In experiments on Ir (Fm-3m), the shear modulus is 209.86 GPa, the Young's modulus is 517 GPa (fcc, 293 K, static), the C11 is 580 GPa (fcc, 298 K) and the C12 is 242 GPa (single crystal, 300 K). At the PBE level, face-centered cubic Ir shows a density of states within about 0.2 eV of the Fermi energy of 0.891 states/eV per atom, an avg. Fermi velocity vF of 8.077 10⁵ m/s, a Voigt–Reuss–Hill shear modulus of 227.9 GPa, a Hill-averaged Young's modulus of 563.4 GPa, an elastic stiffness coefficient c11 of 601.7 GPa and an elastic stiffness coefficient c12 of 232.2 GPa.
According to LDA, HfSiGe2 (P-4m2) has a density of states within about 0.2 eV of the Fermi energy of 0.558 states/eV per atom and an avg. Fermi velocity vF of 3.111 10⁵ m/s.
According to rSCAN, Ag2I3 (R-3c) has a density of states within about 0.2 eV of the Fermi energy of 1.081 states/eV per atom.
At the LDA level, NiVSi (F-43m) shows a density of states within about 0.2 eV of the Fermi energy of 1.392 states/eV per atom, an avg. Fermi velocity vF of 1.453 10⁵ m/s, a spin polarization near EF of 70.62 % and a highest spin magnetic moment among all atomic sites of 0.616 μ_B.
At the r2SCAN level, Ni2PbO3 (Cmmm) shows a density of states within about 0.2 eV of the Fermi energy of 0.380 states/eV per atom, a spin polarization near EF of -31.67 % and a highest spin magnetic moment among all atomic sites of 0.612 μ_B.
According to r2SCAN, orthorhombic PtSi (under biaxial strain of -2.4% in the (001) plane) has a density of states within about 0.2 eV of the Fermi energy of 0.243 states/eV per atom, an energy difference ΔE with respect to the unstrained lattice of 16.38 meV/atom and a ⟨σ∥⟩ (tension positive) of -7.282 GPa.
At the PBEsol level, Al2Co4NbTi (P-4m2) (remark: doubtful: the average over energy may be far from the value at the Fermi level itself, and can even change the other way) shows a density of states within about 0.2 eV of the Fermi energy of 0.894 states/eV per atom.
According to PBEsol, W2Mo5 (C2/m) (-1% uniaxial strain along [001]) has a density of states within about 0.2 eV of the Fermi energy of 0.565 states/eV per atom, an energy difference ΔE with respect to the unstrained lattice of 1.732 meV/atom and a σ (uniaxial, tension positive) of -3.504 GPa.
At the PBE level, NiPt2Fe (Pmmm) shows a density of states within about 0.2 eV of the Fermi energy of 1.012 states/eV per atom, an avg. Fermi velocity vF of 3.250 10⁵ m/s, a spin polarization near EF of -41.71 % and a highest spin magnetic moment among all atomic sites of 3.027 μ_B.
According to PBE, Cu (Fm-3m) has a density of states within about 0.2 eV of the Fermi energy of 0.300 states/eV per atom and an avg. Fermi velocity vF of 10.87 10⁵ m/s.
According to r2SCAN+SOC, ReMoS3Se (P3m1) (+1.5% biaxial (0001) strain at constant perpendicular cell length) has a density of states within about 0.2 eV of the Fermi energy of 0.464 states/eV per atom.
At the LDA level, PbSiGe2 (P-4m2) (uniaxial strain ε = -1.2% along [100]) (remark: doubtful) shows a density of states within about 0.2 eV of the Fermi energy of 0.053 states/eV per atom.
At the AM05 level, WP (P-6m2) shows a density of states within about 0.2 eV of the Fermi energy of 0.398 states/eV per atom and an avg. Fermi velocity vF of 6.613 10⁵ m/s.
At the PBEsol level, Ti3ZrSi2Ge2 (Pmmm) shows a density of states within about 0.2 eV of the Fermi energy of 0.564 states/eV per atom.
At the PW91 level, Mg3Lu (Pm-3m) shows a density of states within about 0.2 eV of the Fermi energy of 0.798 states/eV per atom and an avg. Fermi velocity vF of 5.185 10⁵ m/s.
At the r2SCAN level, Sn2CuAg5 (Pmm2) shows a density of states within about 0.2 eV of the Fermi energy of 0.283 states/eV per atom.